r2SCAN predicts that Ba3YB9O18 in P63/m has a net magnetic moment μ of 0.00 μB/atom.